Compound, Space group, System, Method, Remark, Highest zone-center phonon [cm⁻¹]
HgMg3Te4, Amm2, +1% uniaxial strain along [001], DFT-r2SCAN, without LO-TO splitting, 280
K2PtF6, Fm-3m, -, PET-MAD-S 1.6 (machine-learned potential), without LO-TO splitting, 596
Hg2 Se1 Te2 Zn1, Imm2, -2.4% uniaxial strain along [100], Stillinger-Weber (force field), without LO-TO splitting, 298
Hf2 Mn1 W3, R-3m, on the lattice of Hf2Cr3Mn, DFT-r2SCAN, without LO-TO splitting, 412
ilmenite-type manganese metastannate, -, -, DFT-PBEsol, not the ground state; without LO-TO splitting, 563
Al3 Cu1 La3 Si2, P-62m, -, PET-OMat-S (machine-learned potential), without LO-TO splitting, 267
SnGeSi4, Imm2, at 1 GPa, DFT-PBEsol, without LO-TO splitting, 466
Ca2 O7 S1 Y4, R3m, on the lattice of Ca2In4SO7, r²SCAN+D3(BJ)-ATM, without LO-TO splitting, 606
Hf1 Mo1 S8 Sn2, C2/m, +1.5% biaxial strain in the (010) plane, DFT-r2SCAN, without LO-TO splitting, 336
WMoCSi, Pmm2, -, DFT-PBEsol, without LO-TO splitting, 565
Al1 Ga1 N1 P1, P3m1, -, PET-OMat-S (machine-learned potential), without LO-TO splitting, 643
As1 Ga1 Na1, C2/m, -, DFT-PBEsol, without LO-TO splitting, 257